Calculations on Sr3CoO5 (space group P-3) with r2SCAN meta-GGA yield an atomic volume of 15.6 Å^3/atom.
Calculations on Cs2BaVI6 (space group P21/c) with GGA-PBE yield an atomic volume of 47.2 Å^3/atom.